Formula & Space group & Functional & Mean Sn–neighbor distance (6 nearest neighbors) [angstrom] \\
\hline
monoclinic Sn$_{3}$Se$_{4}$Te$_{2}$ & No. 12 & rVV10 & 2.944 \\